Calculations on an In atom (bonded to 6 O; 2.70 Å from the defect) at interstitial H (charge -1; as a hydroxyl; nearest metals Zn at 2.6 Å, Zn at 2.7 Å, In at 2.7 Å, In at 2.9 Å and Zn at 3.4 Å) in amorphous form of InGaZnO4 with DFT (r2SCAN) (remark: not checked against measurements; a learned potential made the glass; it may ionize in a larger cell; metals trap two of the electrons, and in HSE06 such forms are almost never as stable as charge +1; without the cell's charged background, about 0.2 eV higher per unit of positive charge; with the core hole its sign may differ) yield an initial-state In 1s binding-energy shift (relative to its element's mean in the defect-free film) of -0.04 eV and an initial-state In 1s binding-energy shift (relative to the same atom without the defect) of 0.00 eV.